Task: estimate the HSE06 result for the oxygen vacancy with added NH near the interface of orthorhombic HfO2(100) on amorphous SiO2 (0.7 Å into the orthorhombic HfO2 from interface 1) (remark: one site in one model; a lower state of another sort isn't counted; the passivant doesn't stay bonded at the defect; includes a wider rearrangement of the stack; its depth differs with its charge; not checked against measurements).
Answer: binding energy (positive if bound) relative to a free NH radical (Fermi level at the VBM of orthorhombic HfO2) 9.62 eV